Compound; Symmetry; Theory; Formation energy [eV per atom]; experiment
triclinic cupric tungstate; No. 2; DFT-r2SCAN; -1.79; formation enthalpy -1105 kJ/mol (298 K)